Computed values

formula	space group	case	method	remark	result
[NbO(H2PO4)(OH)2(H2O)2] in water	-	octahedral, singlet, ligand bound by 1 phosphoryl O, protonated at phosphoryl O ×2; ligand, in any protonation state: phosphate	B3LYP-D4/C-PCM with 12 explicit outer waters	-	mean bond length from Nb to the ligand's phosphoryl O 2.085 Å; mean bond length from Nb to oxo 1.753 Å; mean bond length from Nb to hydroxide 1.942 Å; mean bond length from Nb to water 2.280 Å; number of hydrogen bonds donated to the outer waters 5; number of hydrogen bonds accepted from the outer waters 5
Mo(110) (clean surface)	-	inhibitor layer of pyridine (bound by pyridine → C5H4N* + ½ H2), 1.54 nm² slab cell, inhibitor loading 0.7 molecules/nm²	r2SCAN+rVV10	-	work function 4.41 eV
gaseous TaBr5	-	10 Pa in a N2 background of 100 Pa	unimolecular rate theory on CCSD(T)//PBE0-D3(BJ)	the same calculation in ωB97M-V missed its lab check on main-group rates	log10 of an upper bound on the total one-step unimolecular decomposition rate in s⁻¹ (100 °C) -20.7; log10 of an upper bound on the total one-step unimolecular decomposition rate in s⁻¹ (200 °C) -12.8; log10 of an upper bound on the total one-step unimolecular decomposition rate in s⁻¹ (300 °C) -7.7; log10 of an upper bound on the total one-step unimolecular decomposition rate in s⁻¹ (400 °C) -4.2; temperature at which an upper bound on the total one-step unimolecular decomposition rate reaches 0.01 s⁻¹ 490 °C
amorphous In-Ga-Zn oxide (In:Ga:Zn = 1:1:2)	-	Ga atom (neighbours O at 1.83, 1.91, 1.99, 2.03 and 2.20 Å; nearest metal Zn at 2.98 Å; 2.49 Å from the defect) at an O vacancy (charge +2; the missing O was bonded to 1 In, 1 Ga and 2 Zn; nearest metals Zn at 1.7 Å, In at 2.3 Å, Ga at 2.5 Å, Zn at 3.1 Å and Zn at 3.3 Å)	r2SCAN meta-GGA	not checked against measurements; a learned potential made the glass; includes a lasting rearrangement of the glass; without the cell's charged background, about 0.2 eV higher per unit of positive charge; with the core hole its sign may differ	initial-state Ga 1s binding-energy shift (relative to its element's mean in the defect-free film) 0.40 eV; initial-state Ga 1s binding-energy shift (relative to the same atom without the defect) 0.76 eV
wurtzite Ga0.75Sc0.25N alloyed with Y at 8.33% of the cation sites	-	zero stress, single Ga32Sc12Y4N48 SQS, lowest-energy unconstrained switching path found, 48 f.u. reversed	r2SCAN meta-GGA	not checked against measurements	switching barrier 73.8 meV per formula unit
AlN	P63mc, #186	1/3[2-1-10](0001) slip, shuffle set	PBEsol on r2SCAN geometries	not checked against measurements	unstable stacking fault energy (also relaxed sideways) 2469 mJ/m²
bare Co(0001) slab	-	I atom (bonded to 3 Co of the surface; one of 2 alike) of reacted SiH2I2 (split into SiH (on Co), H (on Co) and 2 × I (on Co)), at a coverage of 1.19/nm²	r2SCAN+rVV10	other products may be lower	shortest bond length I-Co (to the surface) 2.59 Å; longest bond length I-Co (to the surface) 2.72 Å; height above the adsorbate-free surface's top heavy atom 2.3 Å
α-Al2O3(0001) (hydroxylated, bridging OH: 15.3 nm⁻²)	-	band of the antisymmetric deformation of CH3 bonded to O (mixed with the antisymmetric deformation of CH3 bonded to C; 2 modes per cell) at the reacting site after the step O-H* + Hf(MeCp)2Me(OMe) → O-Hf(MeCp)2(OMe)* + CH4, 1.4 nm² supercell	GGA-PBEsol	not checked against measurements; the product may have lower forms; rough, from few k-points	infrared intensity (per cell, summed over both in-plane directions) 6.0 km/mol